missing O atom near the interface of amorphous HfO2 with amorphous InGa3Zn2O8, interface 1, depth 6.3 Å into a-InGa3Zn2O8, CN(Ga) = 2, CN(In) = 1; HSE06 (remark: one site in one model; a metastable level; the glass itself may hold the carrier; a nearby site is lower; a lower state of another sort isn't counted; a lower structure may be missing; this method missed its lab check; includes rebonding); vertical trap level ET − EV(a-InGa3Zn2O8) for charge +1 → +2 0.39 eV; relaxation energy after the vertical transition from charge +1 to +2 2.37 eV; total mass-weighted displacement, +2/+1 15.6 amu^½ Å
bare monoclinic-phase HfO2 (001) substrate, surface Hf atom (bonded to 6 O, and to O of the adsorbate; 1.1 Å below the adsorbate-free surface's top heavy atom) beside intact adsorbed EtOH, at a coverage of 0.95/nm²; r2SCAN ΔSCF on r2SCAN+rVV10 geometries (remark: its lab check passed, but had no case like this; the surface is metastable, as it has a lower form; its calibration, in a metal, may not carry over; at best metastable, as a reacted form is lower; less sure for a transition metal in a compound); hafnium 4f7/2 ionisation energy referred to the adsorbate-free surface's vacuum level after calibration against a single measured line 22.23 eV
AlHCl2(a) → AlHCl(a) + Cl(a) on the Ru(0001) facet; optB88-vdW//rev-vdW-DF2 (remark: this method puts whole depositions too far uphill); reaction energy E_rxn, non-interacting separate adsorbates -0.27 eV
In2O3 in the amorphous state, reaction In-O + H2O → In-OH + H-O of one molecule with one In-O bond, at one 2.19 Å bond picked as typical, with the attacked In bonded to 6 O, and the leaving O to 4 In at angles of 98°, 106° and 108° to the bond, before the molecule comes; r2SCAN+rVV10 (remark: a learned potential made the glass); net atomic charge on the attacked In (Bader) 1.96 e; AIM charge on the departing oxygen atom -1.28 e
amorphous Zn2SiO4, reaction Si-O + H2O → Si-OH + H-O of one molecule with one Si-O bond, at one 1.6 Å bond picked for a low transition state, with the attacked Si bonded to 4 O, and the leaving O to 1 Si and 1 Zn at an angle of 109° to the bond; transition-state theory on r2SCAN+rVV10 (remark: not checked against measurements; a learned potential made the glass; other bonds change too; the search is unsure in glasses with a metal; the highest of 2 saddles; includes the molecule's move from another atom, where it may react more easily; no tunnelling or back reaction); decadic logarithm of the rate coefficient in s⁻¹ for a molecule in the site neighbouring the bond at 400 °C 7.6; decadic logarithm of the rate coefficient in s⁻¹ for a molecule in the site neighbouring the bond at 900 °C 10.1
SiHI(a) → SiH(a) + I(a) on the Cu(111) facet; optB88-vdW//rev-vdW-DF2 (remark: the same calculation in rev-vdW-DF2 missed its lab check); activation energy from the adsorbed reactant 0.09 eV
zincite (zinc(II) oxide), complex formed by substitutional S on the O site and substitutional Li on the Zn site, charge -1, atom: S with 3 Zn at 2.22 to 2.23 Å and 1 Li at 2.27 Å, part of the defect; r2SCAN ΔSCF (remark: such values missed their lab check, which had only other elements); S 2p binding energy minus that of sulfur substituting for oxygen in charge state 0 -0.90 eV; initial-state term of ΔEB(S 2p) (reference: S on the O site, defect charge 0) -0.92 eV; final-state screening term in ΔEB(S 2p) relative to S_O(q = 0) 0.02 eV
reduced-density amorphous InGaZnO4 (ρ = 4.75 g cm⁻³), O atom (bonded to 2 In and 1 Ga; 2.93 Å from the defect) at interstitial H (charge -1; as H on metal; nearest metals In at 1.9 Å, In at 1.9 Å, Ga at 3.2 Å, Ga at 3.2 Å and Zn at 3.3 Å); LAK on r2SCAN geometries (remark: such values missed their lab check; a learned potential made the glass; usually not the lowest form at this charge; includes a lasting rearrangement of the glass; the sign means little, as η is near 1); ¹⁷O quadrupole coupling constant (C_Q) 4.46 MHz